1. InCuIrHf (space group F-43m): rSCAN formation enthalpy -0.49 eV atom⁻¹